First-principles data

| Formula | Symmetry | Case | Theory | Remark | Result | measured |
|---|---|---|---|---|---|---|
| Mg2HfSn2Se8 (010) | P2_12_12_1 | - | r²SCAN+rVV10 | - | surface formation energy 0.35 J/m^2 | - |
| Zn3N2 | Ia-3 | (110) surface | r²SCAN | - | surface formation energy 1.12 J/m^2 | - |
| LiCuO2 | P-4m2 | - | r²SCAN+U+rVV10 | - | incompressibility 82 GPa | - |
| Ti6Ru7Be (11-20) | R-3 | - | r²SCAN | - | E_vac − EF 4.22 eV | - |
| CdIn4As4Se | R3m | - | r²SCAN+rVV10 | - | incompressibility 59 GPa | - |
| Ge53Te | F-43m | - | r²SCANh | - | V/N 23.3 Å³/atom | - |
| CaCoC2 | Amm2 | - | r²SCAN | - | E_f -0.12 eV/atom | - |
| Rb4Sc14Se14S7 | R3 | - | r²SCAN | - | incompressibility 41 GPa | - |
| NiPt2Bi3 | P6_3/mmc | - | r²SCAN | - | calculated density 13.67 g/cc; energy relative to competing phases 53 meV/atom; E_coh per atom 3.99 eV/atom; DOS at EF 0.47 per eV per atom | - |
| GaTi4Se4S4 | F-43m | - | HSE06 | - | computed Eg^dir 1.21 eV | - |
| LuAg3Sb2S6 | R3 | - | HSE06 | - | computed VBM–CBM gap 1.96 eV | - |
| RhCuAl2 (331) | Fm-3m | - | r²SCAN | - | E_vac − EF 4.61 eV | - |
| Sn3GeS8 | R-3m | - | r²SCAN+rVV10 | - | modulus of rigidity 23 GPa; Young's modulus 56 GPa | - |
| Hf3N4 | Pnma | - | r²SCAN | - | E_f -1.80 eV/atom | - |
| Zn3Be12GeSe16 | I-43m | - | r²SCANh | - | computed VBM–CBM gap 1.83 eV | - |
| LaNb3O9 | C2/m | ion: O, by: vacancy, directions: 1 | a learned potential (on structures that it relaxed and DFT didn't) | - | O vacancy migration barrier along the lowest-energy path (machine-learning potential) 0.97 eV | - |
| CoOsP | Pnma | - | r²SCAN | - | V/N 11.7 Å³/atom | - |
| Cd31CmPTe23S8 | Cm | - | r²SCAN | - | E_f -0.63 eV/atom | - |
| KAgGaAlO4 | Pc | - | r²SCAN | - | incompressibility 91 GPa | - |
| TiFe3Si2 | P-3m1 | - | r²SCAN | - | E_f -0.45 eV/atom | - |
| Fe3GaB4 (013) | Pmmm | - | r²SCAN | - | E_vac − EF 4.80 eV | - |
| Gd4Fe3O12 | P-1 | ion: Cu, by: interstitial, directions: 1 | a learned potential (on structures that it relaxed and DFT didn't) | - | Em (Cu_i, lowest-barrier path, MLIP) 4.62 eV | - |
| Zn16Sn15TeO48 | P1 | - | r²SCANh | - | magnetic moment 0.00 Bohr magnetons per atom | - |
| KNb3O8 | Pmmn | - | HSE06 | - | computed VBM–CBM gap 4.19 eV | KNb3O8 (Cmcm): optical gap = 3.06 eV (solid-state synthesis, photocatalyst powder) |
| Te2O5 | P21 | - | r²SCAN+rVV10 | - | calculated density 5.78 g/cc; energy relative to competing phases -1 meV/atom; E_coh per atom 3.81 eV/atom | density = 5.69 g/cm³ |
| PdAlGeIrTe2 | P21/c | - | r²SCAN+rVV10 | - | magnetic moment 0.00 Bohr magnetons per atom | - |
| MgIr5PtZnGa4 (010) | Imm2 | - | r²SCAN | on the MgIrPtZn side of (010), nearest to Ir and Mg | r2SCAN activation energy for dissociation of adsorbed H2O 0.72 eV; TS energy for H2O bond scission calculated with the r2SCAN meta-GGA -0.02 eV; final-state energy for H2O dissociation onto adjacent sites (r2SCAN) -1.42 eV | - |
| Y2Re3Ir (0001) | R-3m | - | r²SCAN | - | surface formation energy 2.11 J/m^2 | - |
| La15TcO15Se4S8F | Pm | - | r²SCAN | - | modulus of rigidity 32 GPa; Young's modulus 86 GPa | - |
| La2GeS (10-17) | R-3m | - | r²SCAN+rVV10 | - | E_vac − EF 3.46 eV | - |
| ordered Hg0.2Zn0.8Te | R3m | - | HSE06 | - | computed VBM–CBM gap 1.35 eV | - |
| Ti3Os2Cd2 (001) | I4/mmm | - | r²SCAN | - | E_vac − EF 3.55 eV | - |